First-principles data

1. α-cristobalite SiO2(101) with a single-silanol density of 4.9 nm⁻², band of the Si-O stretch of OH bonded to Hf and Si (mixed with the torsion of OH bonded to Si; 2 modes per cell) at the reacting site before the step Hf-O-H* + ZrCl4 → Hf-O-ZrCl3* + HCl (earlier: HfCl4 binds at O-H and loses Cl as HCl, then H2O replaces the grafted group's Cl with OH, releasing HCl (three times)), slab model with a cell area of 1.6 nm²: r2SCAN+rVV10 (remark: such values missed their lab check in r2SCAN+rVV10) intensity-weighted mean harmonic frequency 843 cm^-1, harmonic frequency of the deuterated isotopologue (D replacing H) 779 cm^-1